Simulation summary

formula & case & functional & remark & ⁶⁷Zn quadrupole coupling C_Q (eQV_zz/h) [MHz] \\
\hline
amorphous InGaZnO_x (In/Ga/Zn molar ratio 2/1/3) & Zn atom (bonded to 4 O; 3.98 Å from the defect) (the lower in coupling of 2 such) at an O vacancy (charge +2; the missing O was bonded to 3 In and 1 Zn; nearest metals In at 2.2 Å, Zn at 2.4 Å, In at 2.4 Å, In at 2.5 Å and Zn at 2.8 Å) & HSE06 on r²SCAN geometries & such values missed their lab check; a learned potential made the glass & 22.1 \\